Task: estimate the DFT (r2SCAN) result for the (100) surface of U2Co2In in P4/mbm (ending in U over Co).
Answer: perpendicular relaxation of the outermost uranium atoms away from the slab's central plane -0.09 angstrom

Task: estimate the r2SCAN+rVV10 result for a (10-14)-oriented surface of delafossite KCeS2 (terminated by S over KCe).
Answer: perpendicular relaxation of the outermost sulfur atoms away from the slab's central plane -0.04 angstrom

Q: What does DFT (r2SCAN) give for a (001)-oriented surface of B1 Gd3 O3 S3 in P-1 (terminated by S over S and Gd)?
A: The perpendicular relaxation of the outermost sulfur atoms away from the slab's central plane is 0.05 angstrom.

Task: estimate the DFT (r2SCAN) result for a (100)-oriented surface of Ba1 P8 in P-1 (terminated by P over P).
Answer: perpendicular relaxation of the outermost phosphorus atoms away from the slab's central plane -0.73 angstrom

Task: estimate the r2SCAN+U result for a (10-12)-oriented surface of Cs1 F6 Fe3 O6 Se2 in P-3m1 (terminated by F over O).
Answer: perpendicular relaxation of the outermost fluorine atoms away from the slab's central plane 0.00 angstrom

Task: estimate the DFT (r2SCAN) result for the (100) surface of ZrMoN2 in Pnma (ending in Zr over N, N and Mo).
Answer: perpendicular relaxation of the outermost zirconium atoms away from the slab's central plane -0.37 angstrom

Task: estimate the DFT (r2SCAN) result for a (11-20)-oriented surface of ferroelectric lithium niobate (terminated by half a layer of O over half a layer of O and O).
Answer: perpendicular relaxation of the outermost oxygen atoms away from the slab's central plane -0.03 angstrom

Task: estimate the DFT (r2SCAN) result for a (110)-oriented surface of Hf5 Te4 in I4/m (terminated by Te over Hf).
Answer: perpendicular relaxation of the outermost tellurium atoms away from the slab's central plane 0.02 angstrom

Task: estimate the DFT (r2SCAN) result for a (001)-oriented surface of Co1 Ga1 Ho1 in Pnma (terminated by Ho over Ga).
Answer: perpendicular relaxation of the outermost holmium atoms away from the slab's central plane -0.32 angstrom

Q: What does r2SCAN+rVV10 give for a (0001)-oriented surface of Ag1 Ba1 Sb1 in P6_3/mmc (terminated by half a layer of Ba over AgSb) (remark: The ionisation energy lies outside the usual range, so it may be wrong)?
A: The perpendicular relaxation of the outermost barium atoms away from the slab's central plane is -0.39 angstrom.

Q: What does DFT (r2SCAN) give for the (10-1) surface of YSc3O in P21/c (ending in Sc over YSc2O)?
A: The perpendicular relaxation of the outermost scandium atoms away from the slab's central plane is -0.05 angstrom.

Task: estimate the DFT (r2SCAN) result for the (111) surface of Ti2NiIr in Fm-3m (ending in half a plane of Ni over Ti).
Answer: perpendicular relaxation of the outermost nickel atoms away from the slab's central plane -0.48 angstrom

Q: What does DFT (r2SCAN) give for a (11-2)-oriented surface of Ir2 O12 Y5 in C2/m (terminated by O over IrO4)?
A: The perpendicular relaxation of the outermost oxygen atoms away from the slab's central plane is 0.01 angstrom.

Task: estimate the DFT (r2SCAN) result for a (001)-oriented surface of Ca1 Ge2 Pd2 in I4/mmm (terminated by half a layer of Ca over Ge).
Answer: perpendicular relaxation of the outermost calcium atoms away from the slab's central plane -0.43 angstrom

Task: estimate the r2SCAN+rVV10 result for the (10-1) surface of InPSe2S2 in C2 (ending in half a plane of Se over S).
Answer: perpendicular relaxation of the outermost selenium atoms away from the slab's central plane 0.03 angstrom

Task: estimate the r2SCAN+U+rVV10 result for a (10-17)-oriented surface of chromium tribromide (CrBr3) in R-3 (terminated by Br over Br, Br, Cr, Br and Cr).
Answer: perpendicular relaxation of the outermost bromine atoms away from the slab's central plane -0.46 angstrom